DFT results

crystal & space group & functional & heat of formation [eV atom⁻¹] & lab value \\
\hline
BOs & P$\bar{6}$m2, No. 187 & r²SCAN & -0.3 & - \\
AcBa$_{2}$NbO$_{6}$ & Fm$\bar{3}$m, No. 225 & r²SCAN & -3.2 & - \\
BiPoU & I4/mmm, No. 139 & r2SCAN+rVV10 & -0.6 & - \\
B$_{3}$O$_{6}$Tb & P6$_{3}$, No. 173 & GGA-PBE & -2.5 & - \\
Cl$_{4}$Li$_{2}$Mn & Imma, No. 74 & r2SCAN+U & -1.9 & - \\
PbO2 & Pnma & r2SCAN+rVV10 & -1.0 & PbO2 (tetragonal, P42/mnm): formation enthalpy -276.6 kJ/mol (293 K) \\
B$_{2}$BaO$_{6}$Si & P2$_{1}$/c, No. 14 & r²SCAN & -2.9 & - \\
Br$_{9}$Rb$_{7}$ & P2/m, No. 10 & r²SCAN & -1.7 & - \\
Cs$_{2}$F$_{5}$NW & I4mm, No. 107 & r²SCAN & -2.6 & - \\
Cl$_{6}$Cs$_{2}$Mn & Fm$\bar{3}$m, No. 225 & r2SCAN+U & -1.7 & - \\
AgLi$_{2}$TaTe$_{4}$ & I222, No. 23 & r2SCAN+rVV10 & -0.6 & - \\
K6AsI3 & R3 & GGA-PBE & -1.0 & - \\
Pd$_{3}$Te$_{2}$ & Cmcm, No. 63 & r²SCAN & -0.3 & - \\
Na$_{4}$O$_{4}$Pt & C2/m, No. 12 & r²SCAN & -1.3 & - \\
Ir$_{2}$LuPa & Amm2, No. 38 & GGA-PBE & -0.9 & - \\
LaPt$_{2}$Sn & P6$_{3}$/mmc, No. 194 & r²SCAN & -1.0 & - \\
BrIn & Pnma, No. 62 & GGA-PBE & -0.7 & BrIn (Cmcm): formation enthalpy -175.3 kJ/mol (298 K) \\
Ni2PtZn5 & I4/mmm & r²SCAN & -0.3 & - \\
GaNd$_{2}$Zn & Amm2, No. 38 & r²SCAN & -0.5 & - \\
CuF$_{6}$MnRb$_{2}$ & I4/mmm, No. 139 & r2SCAN+U & -2.7 & - \\
Au$_{2}$LiTa$_{2}$W & C2/m, No. 12 & r²SCAN & -0.2 & - \\
Mg4Zr5Zn & P4/mmm & r²SCAN & -0.1 & - \\
CrO$_{7}$ScV & P1, No. 1 & r2SCAN+U & -2.5 & - \\
Br$_{3}$CsYb & P4/mbm, No. 127 & GGA-PBE & -1.9 & - \\